According to HSE, CaHSbZn (112̄0) in R3̄m (6.5 Å slab) has a surface energy of 0.53 J/m².
According to WC, Ga substituting for Al in Zr3RhCu2Al3 in P-62m (16.7% Ga) has a density of states within about 0.4 eV of the Fermi level of 0.764 states/eV per atom.